DFT results

When TaPd6Sn (space group No. 123) is calculated with MACE-MPA-0 (machine-learned potential), the bulk elastic modulus is 167 GPa.